LaMgReO6 (P312); r2SCAN shifted to the HSE06 gap; long-wavelength refractive index: 2.21; optical dielectric constant: 4.90; n(589 nm): 2.33; Δn (long-wavelength limit): 0.023; Δn(589 nm): 0.034; V_d: 14
HfZrTiIn (P4/nmm); r2SCAN; net spin moment: 0.00 μB per atom
LuCuB5O10 (Ibam); r2SCAN; NN B–O separation: 1.34 Å; NN Cu–O separation: 1.97 Å; NN Lu–O separation: 2.22 Å
MnRuAs6 (C2/m); r2SCAN; manganese 3d occupation number per atom: 5.5; mean energy of the filled manganese 3d states measured from the Fermi level: -3.45 eV; ruthenium 4d occupation number per atom: 7.4; mean energy of the filled ruthenium 4d states measured from the Fermi level: -2.47 eV; arsenic 4s occupation number per atom: 1.7; mean energy of the filled arsenic 4s states measured from the Fermi level: -11.18 eV
Ba3Fe2Ge4O14 (C2); r2SCAN+U; electron effective mass along the c axis: 16 mₑ; electron effective mass along b: 47 mₑ
CuAs2F8 (C2/m); r2SCAN+U+rVV10; fluorine 2p occupation number per atom: 5.6; centre of gravity of the occupied F 2p states with respect to the top of the valence band: -3.26 eV
Ti3NiIr2InAl2 (Amm2); r2SCAN; unscreened Drude plasma energy: 1.39 eV; lowest unscreened intraband plasma energy over electric-field directions: 0.84 eV; lowest volume plasmon energy E_p: 14.78 eV; solar absorptivity of the opaque material: 42 %; light transmittance τ_v of a 10 nm layer: 19 %; width of the hyperbolic frequency range: 0.00 eV
Cs3Tl3VBr8 (R-3m); r2SCAN+U+rVV10; VB1–VB2 splitting in the spin channel of the VBM: 0.00 eV